Computed values

HSE06 hybrid DFT gives CdZrF6 (P-31c) (-0.5% biaxial strain in the (0001) plane) an a-axis length of 5.562 Å, a lattice parameter c of 10.23 Å, a ρ$_{calc}$ of 3.847 g/cm³, a mean nearest-neighbour (NN) spacing of 2.042 Å, a distance from cadmium to the closest atom in its first coordination shell of 2.244 Å and a distance from cadmium to the furthest atom in its first coordination sphere of 2.244 Å.

MS-B86bl predicts that CsAsCl6 (F-43m) has a volume per atom of 42.6 A^3/atom.